skutterudite RhSb3; r2SCAN; bulk modulus B0 98 GPa; vs lab value: bulk modulus 95 GPa (skutterudite, powder, 298 K, Birch fit below 10 GPa, B0' fixed at 6, high-pressure XRD)
InN; B3LYP; formation energy 0.11 eV/atom; vs lab value: formation enthalpy -4.2 kcal/mol (298 K)